We ran r²SCAN on Ni3Pt3Al2 (Fmmm) and found that its magnetic moment is 0.2 μ_B/atom.